junction between In₀.₁₂₅Ga₀.₈₇₅As₀.₁₂₅Sb₀.₈₇₅ and In₀.₁₂₅Al₀.₆₈₇₅Ga₀.₁₈₇₅Sb on a (001) GaSb substrate
functional: HSE06+SOC
CBO (In₀.₁₂₅Al₀.₆₈₇₅Ga₀.₁₈₇₅Sb relative to In₀.₁₂₅Ga₀.₈₇₅As₀.₁₂₅Sb₀.₈₇₅): 0.641 eV
VBO (In₀.₁₂₅Ga₀.₈₇₅As₀.₁₂₅Sb₀.₈₇₅ relative to In₀.₁₂₅Al₀.₆₈₇₅Ga₀.₁₈₇₅Sb): 0.220 eV
calculated band gap Eg of In₀.₁₂₅Ga₀.₈₇₅As₀.₁₂₅Sb₀.₈₇₅: 0.404 eV
calculated band gap Eg of In₀.₁₂₅Al₀.₆₈₇₅Ga₀.₁₈₇₅Sb: 1.27 eV

β-Al0.5In0.25Ga1.25O3/β-Al1.25In0.5Ga0.25O3 on β-Ga2O3(010)
functional: a dielectric-dependent hybrid+SOC
CBO (β-Al₁.₂₅In₀.₅Ga₀.₂₅O₃ relative to β-Al₀.₅In₀.₂₅Ga₁.₂₅O₃): 0.187 eV
calculated band gap Eg of β-Al₀.₅In₀.₂₅Ga₁.₂₅O₃: 5.17 eV
calculated band gap Eg of β-Al₁.₂₅In₀.₅Ga₀.₂₅O₃: 5.59 eV

junction between NaSbO₃ and PbZr₀.₂₅Ge₀.₇₅O₃ on a (001) CaZr₀.₅Ge₀.₅O₃ substrate
functional: a dielectric-dependent hybrid+SOC
remark: this method failed a lab check: barrier for electrons
CBO (PbZr₀.₂₅Ge₀.₇₅O₃ relative to NaSbO₃): 1.33 eV

In0.375Ga0.625As0.0625Sb0.9375/AlAs0.3125Sb0.6875 on In0.125Al0.875Sb(001)
functional: HSE06+SOC
CBO (AlAs₀.₃₁₂₅Sb₀.₆₈₇₅ relative to In₀.₃₇₅Ga₀.₆₂₅As₀.₀₆₂₅Sb₀.₉₃₇₅): 0.496 eV
VBO (In₀.₃₇₅Ga₀.₆₂₅As₀.₀₆₂₅Sb₀.₉₃₇₅ relative to AlAs₀.₃₁₂₅Sb₀.₆₈₇₅): 0.449 eV
calculated band gap Eg of In₀.₃₇₅Ga₀.₆₂₅As₀.₀₆₂₅Sb₀.₉₃₇₅: 0.246 eV
calculated band gap Eg of AlAs₀.₃₁₂₅Sb₀.₆₈₇₅: 1.19 eV

In0.4375Ga0.5625As/In0.25Al0.75As0.8125Sb0.1875 on In0.5Al0.5As(001)
functional: HSE06+SOC
CBO (In₀.₂₅Al₀.₇₅As₀.₈₁₂₅Sb₀.₁₈₇₅ relative to In₀.₄₃₇₅Ga₀.₅₆₂₅As): 0.842 eV
VBO (In₀.₄₃₇₅Ga₀.₅₆₂₅As relative to In₀.₂₅Al₀.₇₅As₀.₈₁₂₅Sb₀.₁₈₇₅): 0.180 eV
calculated band gap Eg of In₀.₄₃₇₅Ga₀.₅₆₂₅As: 0.645 eV
calculated band gap Eg of In₀.₂₅Al₀.₇₅As₀.₈₁₂₅Sb₀.₁₈₇₅: 1.67 eV

junction between ZnCdTe (Zn content 50%) and ZnMgTe (Zn content 37.5%) on a (001) Zn₀.₅Cd₀.₅Te substrate
functional: HSE06+SOC
CBO (Zn₀.₃₇₅Mg₀.₆₂₅Te relative to Zn₀.₅Cd₀.₅Te): 0.495 eV
VBO (Zn₀.₅Cd₀.₅Te relative to Zn₀.₃₇₅Mg₀.₆₂₅Te): 0.442 eV
calculated band gap Eg of Zn₀.₅Cd₀.₅Te: 1.56 eV
calculated band gap Eg of Zn₀.₃₇₅Mg₀.₆₂₅Te: 2.49 eV

In0.375Ga0.625As/In0.8125Al0.1875P on In0.375Ga0.625As(001)
functional: HSE06+SOC
CBO (In₀.₈₁₂₅Al₀.₁₈₇₅P relative to In₀.₃₇₅Ga₀.₆₂₅As): 0.510 eV
VBO (In₀.₃₇₅Ga₀.₆₂₅As relative to In₀.₈₁₂₅Al₀.₁₈₇₅P): 0.559 eV
calculated band gap Eg of In₀.₃₇₅Ga₀.₆₂₅As: 0.743 eV
calculated band gap Eg of In₀.₈₁₂₅Al₀.₁₈₇₅P: 1.81 eV

junction between ZnSTe (Te content 50%) and InAlP (In content 62.5%) on a (110) GaAs₀.₇₁P₀.₂₉ substrate
functional: HSE06+SOC
remark: this method failed a lab check: barrier for electrons
CBO (In₀.₆₂₅Al₀.₃₇₅P relative to ZnS₀.₅Te₀.₅): -0.456 eV

junction between K₀.₅Na₀.₅SbO₃ and AgTa₀.₅Nb₀.₅O₃ on a (001) GdScO₃ substrate
functional: a dielectric-dependent hybrid+SOC
remark: this method failed a lab check: barrier for electrons
CBO (AgTa₀.₅Nb₀.₅O₃ relative to K₀.₅Na₀.₅SbO₃): 1.62 eV

GaAs0.5Sb0.5/In0.1875Al0.8125As on In0.25Al0.75As(001)
functional: HSE06+SOC
CBO (In₀.₁₈₇₅Al₀.₈₁₂₅As relative to GaAs₀.₅Sb₀.₅): 0.138 eV
VBO (GaAs₀.₅Sb₀.₅ relative to In₀.₁₈₇₅Al₀.₈₁₂₅As): 0.976 eV
calculated band gap Eg of GaAs₀.₅Sb₀.₅: 0.817 eV
calculated band gap Eg of In₀.₁₈₇₅Al₀.₈₁₂₅As: 1.93 eV

junction between InAs and AlAsSb (Sb content 56.25%) on a (001) InAs substrate
functional: HSE06+SOC
CBO (AlAs₀.₄₃₇₅Sb₀.₅₆₂₅ relative to InAs): 1.08 eV
VBO (InAs relative to AlAs₀.₄₃₇₅Sb₀.₅₆₂₅): -0.0479 eV
calculated band gap Eg of InAs: 0.300 eV
calculated band gap Eg of AlAs₀.₄₃₇₅Sb₀.₅₆₂₅: 1.34 eV

junction between SiGe (Ge content 87.5%) and SiGe (Ge content 62.5%) on a (001) Si₀.₅Ge₀.₅ substrate
functional: HSE06+SOC
CBO (Si₀.₃₇₅Ge₀.₆₂₅ relative to Si₀.₁₂₅Ge₀.₈₇₅): -0.102 eV
VBO (Si₀.₁₂₅Ge₀.₈₇₅ relative to Si₀.₃₇₅Ge₀.₆₂₅): 0.261 eV
calculated band gap Eg of Si₀.₁₂₅Ge₀.₈₇₅: 0.777 eV
calculated band gap Eg of Si₀.₃₇₅Ge₀.₆₂₅: 0.936 eV

Al0.0625Ga0.9375As/Al0.1875Ga0.8125As on GaAs(001)
functional: HSE06+SOC
CBO (Al₀.₁₈₇₅Ga₀.₈₁₂₅As relative to Al₀.₀₆₂₅Ga₀.₉₃₇₅As): 0.0870 eV
VBO (Al₀.₀₆₂₅Ga₀.₉₃₇₅As relative to Al₀.₁₈₇₅Ga₀.₈₁₂₅As): 0.0735 eV
calculated band gap Eg of Al₀.₀₆₂₅Ga₀.₉₃₇₅As: 1.37 eV
calculated band gap Eg of Al₀.₁₈₇₅Ga₀.₈₁₂₅As: 1.53 eV

junction between HgZnTe (Hg content 6.25%) and MgS on a (001) Hg₀.₁₈₇₅Cd₀.₈₁₂₅S substrate
functional: HSE06+SOC
CBO (MgS relative to Hg₀.₀₆₂₅Zn₀.₉₃₇₅Te): -0.0191 eV
VBO (Hg₀.₀₆₂₅Zn₀.₉₃₇₅Te relative to MgS): 2.50 eV
calculated band gap Eg of Hg₀.₀₆₂₅Zn₀.₉₃₇₅Te: 1.81 eV
calculated band gap Eg of MgS: 4.29 eV

junction between ZnCdSe (Zn content 50%) and ZnMgSe (Zn content 50%) on a (001) InP substrate
functional: HSE06+SOC
CBO (Zn₀.₅Mg₀.₅Se relative to Zn₀.₅Cd₀.₅Se): 0.655 eV
VBO (Zn₀.₅Cd₀.₅Se relative to Zn₀.₅Mg₀.₅Se): 0.358 eV
calculated band gap Eg of Zn₀.₅Cd₀.₅Se: 1.75 eV
calculated band gap Eg of Zn₀.₅Mg₀.₅Se: 2.76 eV

junction between InGaAs (In content 56.25%) and AlAsSb (Sb content 12.5%) on a (001) InP substrate
functional: HSE06+SOC
CBO (AlAs₀.₈₇₅Sb₀.₁₂₅ relative to In₀.₅₆₂₅Ga₀.₄₃₇₅As): 0.673 eV
VBO (In₀.₅₆₂₅Ga₀.₄₃₇₅As relative to AlAs₀.₈₇₅Sb₀.₁₂₅): 0.263 eV
calculated band gap Eg of In₀.₅₆₂₅Ga₀.₄₃₇₅As: 0.601 eV
calculated band gap Eg of AlAs₀.₈₇₅Sb₀.₁₂₅: 1.54 eV

junction between In₀.₃₇₅Al₀.₁₈₇₅Ga₀.₄₃₇₅N and AlGaN (Al content 87.5%) on a (0001) In₀.₀₆₂₅Ga₀.₉₃₇₅N substrate
functional: HSE06+SOC
CBO (Al₀.₈₇₅Ga₀.₁₂₅N relative to In₀.₃₇₅Al₀.₁₈₇₅Ga₀.₄₃₇₅N): 1.87 eV
calculated band gap Eg of In₀.₃₇₅Al₀.₁₈₇₅Ga₀.₄₃₇₅N: 2.20 eV
calculated band gap Eg of Al₀.₈₇₅Ga₀.₁₂₅N: 4.66 eV

junction between InGaAs (In content 87.5%) and GaAsSb (Sb content 87.5%) on a (001) InAs substrate
functional: HSE06+SOC
CBO (GaAs₀.₁₂₅Sb₀.₈₇₅ relative to In₀.₈₇₅Ga₀.₁₂₅As): 0.732 eV
VBO (In₀.₈₇₅Ga₀.₁₂₅As relative to GaAs₀.₁₂₅Sb₀.₈₇₅): -0.502 eV
calculated band gap Eg of In₀.₈₇₅Ga₀.₁₂₅As: 0.256 eV
calculated band gap Eg of GaAs₀.₁₂₅Sb₀.₈₇₅: 0.487 eV

junction between β-Ga₂O₃ and β-AlGaO₃ on a (2̄01) β-AlGaO₃ substrate
functional: a dielectric-dependent hybrid+SOC
CBO (β-AlGaO₃ relative to β-Ga₂O₃): 0.870 eV
calculated band gap Eg of β-Ga₂O₃: 5.24 eV
calculated band gap Eg of β-AlGaO₃: 6.33 eV

junction between InGaN (In content 25%) and AlGaN (Al content 50%) on a (0001) GaN substrate
functional: HSE06+SOC
CBO (Al₀.₅Ga₀.₅N relative to In₀.₂₅Ga₀.₇₅N): 1.23 eV
calculated band gap Eg of In₀.₂₅Ga₀.₇₅N: 2.30 eV
calculated band gap Eg of Al₀.₅Ga₀.₅N: 4.12 eV

junction between AlGaAs (Al content 75%) and MgS on a (110) GaAs substrate
functional: HSE06+SOC
remark: this method failed a lab check: barrier for electrons
CBO (MgS relative to Al₀.₇₅Ga₀.₂₅As): 0.0958 eV

junction between In₀.₃₇₅Ga₀.₆₂₅As₀.₄₃₇₅Sb₀.₅₆₂₅ and InAlSb (In content 18.75%) on a (001) InAs substrate
functional: HSE06+SOC
CBO (In₀.₁₈₇₅Al₀.₈₁₂₅Sb relative to In₀.₃₇₅Ga₀.₆₂₅As₀.₄₃₇₅Sb₀.₅₆₂₅): 0.875 eV
VBO (In₀.₃₇₅Ga₀.₆₂₅As₀.₄₃₇₅Sb₀.₅₆₂₅ relative to In₀.₁₈₇₅Al₀.₈₁₂₅Sb): 0.0720 eV
calculated band gap Eg of In₀.₃₇₅Ga₀.₆₂₅As₀.₄₃₇₅Sb₀.₅₆₂₅: 0.323 eV
calculated band gap Eg of In₀.₁₈₇₅Al₀.₈₁₂₅Sb: 1.27 eV

junction between NaSbO₃ and PbTiO₃ on a (001) LSAT substrate
functional: a dielectric-dependent hybrid+SOC
remark: this method failed a lab check: barrier for electrons
CBO (PbTiO₃ relative to NaSbO₃): 0.875 eV

junction between Ge and Si on a (110) Si₀.₇₁₈₇₅Ge₀.₂₈₁₂₅ substrate
functional: HSE06+SOC
CBO (Si relative to Ge): -0.346 eV
VBO (Ge relative to Si): 0.941 eV
calculated band gap Eg of Ge: 0.448 eV
calculated band gap Eg of Si: 1.04 eV
expt.: the interface of Ge with Si: conduction band offset = 0.16 eV (Si's edge is the higher, average over several interfaces, amorphous or crystalline overlayers, photoemission), valence band offset = 0.22 eV (in size, Si grown on Ge, approximate, not strain-free)

junction between InGaAs (In content 25%) and In₀.₆₈₇₅Al₀.₁₈₇₅Ga₀.₁₂₅P on a (001) In₀.₂₅Ga₀.₇₅As substrate
functional: HSE06+SOC
CBO (In₀.₆₈₇₅Al₀.₁₈₇₅Ga₀.₁₂₅P relative to In₀.₂₅Ga₀.₇₅As): 0.459 eV
VBO (In₀.₂₅Ga₀.₇₅As relative to In₀.₆₈₇₅Al₀.₁₈₇₅Ga₀.₁₂₅P): 0.562 eV
calculated band gap Eg of In₀.₂₅Ga₀.₇₅As: 0.883 eV
calculated band gap Eg of In₀.₆₈₇₅Al₀.₁₈₇₅Ga₀.₁₂₅P: 1.90 eV

GaAs0.75Sb0.25/In0.1875Ga0.8125As on In0.375Al0.625As(001)
functional: HSE06+SOC
CBO (In₀.₁₈₇₅Ga₀.₈₁₂₅As relative to GaAs₀.₇₅Sb₀.₂₅): -0.177 eV
VBO (GaAs₀.₇₅Sb₀.₂₅ relative to In₀.₁₈₇₅Ga₀.₈₁₂₅As): 0.215 eV
calculated band gap Eg of GaAs₀.₇₅Sb₀.₂₅: 0.742 eV
calculated band gap Eg of In₀.₁₈₇₅Ga₀.₈₁₂₅As: 0.780 eV

junction between InAs and AlSb on a (110) AlAs₀.₂₅Sb₀.₇₅ substrate
functional: HSE06+SOC
CBO (AlSb relative to InAs): 1.17 eV
VBO (InAs relative to AlSb): -0.297 eV
calculated band gap Eg of InAs: 0.330 eV
calculated band gap Eg of AlSb: 1.20 eV
expt.: the interface of AlSb with InAs: conduction band offset = 1.35 eV (AlSb's edge is the higher, 300 K), valence band offset = 0.13 eV (AlSb's edge is the higher, (001) face)

junction between In₀.₇₅Ga₀.₂₅As₀.₈₁₂₅Sb₀.₁₈₇₅ and In₀.₁₂₅Al₀.₈₇₅As₀.₂₅Sb₀.₇₅ on a (001) InAs substrate
functional: HSE06+SOC
CBO (In₀.₁₂₅Al₀.₈₇₅As₀.₂₅Sb₀.₇₅ relative to In₀.₇₅Ga₀.₂₅As₀.₈₁₂₅Sb₀.₁₈₇₅): 1.21 eV
VBO (In₀.₇₅Ga₀.₂₅As₀.₈₁₂₅Sb₀.₁₈₇₅ relative to In₀.₁₂₅Al₀.₈₇₅As₀.₂₅Sb₀.₇₅): 0.0653 eV
calculated band gap Eg of In₀.₇₅Ga₀.₂₅As₀.₈₁₂₅Sb₀.₁₈₇₅: 0.164 eV
calculated band gap Eg of In₀.₁₂₅Al₀.₈₇₅As₀.₂₅Sb₀.₇₅: 1.44 eV

In0.4375Ga0.5625As0.9375Sb0.0625/In0.25Al0.75As0.375Sb0.625 on InP(001)
functional: HSE06+SOC
CBO (In₀.₂₅Al₀.₇₅As₀.₃₇₅Sb₀.₆₂₅ relative to In₀.₄₃₇₅Ga₀.₅₆₂₅As₀.₉₃₇₅Sb₀.₀₆₂₅): 0.977 eV
VBO (In₀.₄₃₇₅Ga₀.₅₆₂₅As₀.₉₃₇₅Sb₀.₀₆₂₅ relative to In₀.₂₅Al₀.₇₅As₀.₃₇₅Sb₀.₆₂₅): -0.246 eV
calculated band gap Eg of In₀.₄₃₇₅Ga₀.₅₆₂₅As₀.₉₃₇₅Sb₀.₀₆₂₅: 0.539 eV
calculated band gap Eg of In₀.₂₅Al₀.₇₅As₀.₃₇₅Sb₀.₆₂₅: 1.27 eV

junction between AgNbO₃ and SrHf₀.₂₅Sn₀.₇₅O₃ on a (001) GdScO₃ substrate
functional: a dielectric-dependent hybrid+SOC
remark: this method failed a lab check: barrier for electrons
CBO (SrHf₀.₂₅Sn₀.₇₅O₃ relative to AgNbO₃): 1.88 eV

junction between GaAsSb (Sb content 68.75%) and AlAs on a (001) Al₀.₇₅Ga₀.₂₅As₀.₈₁₂₅Sb₀.₁₈₇₅ substrate
functional: HSE06+SOC
CBO (AlAs relative to GaAs₀.₃₁₂₅Sb₀.₆₈₇₅): -0.161 eV
VBO (GaAs₀.₃₁₂₅Sb₀.₆₈₇₅ relative to AlAs): 1.28 eV
calculated band gap Eg of GaAs₀.₃₁₂₅Sb₀.₆₈₇₅: 0.729 eV
calculated band gap Eg of AlAs: 1.85 eV

junction between HgZnTe (Hg content 68.75%) and MgSe on a (001) Zn₀.₈₆Cd₀.₁₄Te substrate
functional: HSE06+SOC
CBO (MgSe relative to Hg₀.₆₈₇₅Zn₀.₃₁₂₅Te): 1.18 eV
VBO (Hg₀.₆₈₇₅Zn₀.₃₁₂₅Te relative to MgSe): 1.89 eV
calculated band gap Eg of Hg₀.₆₈₇₅Zn₀.₃₁₂₅Te: 0.244 eV
calculated band gap Eg of MgSe: 3.32 eV